DFT results

Q: What does PBEsol give for orthorhombic In$_{2}$Ga$_{2}$AlP$_{5}$ (Imm2, #44)?
A: The longitudinal wave velocity of the polycrystalline aggregate is 5.667 km s⁻¹, the polycrystalline shear wave velocity is 3.180 km s⁻¹ and the Θ$_{D}$ (elastic) is 375.1 K.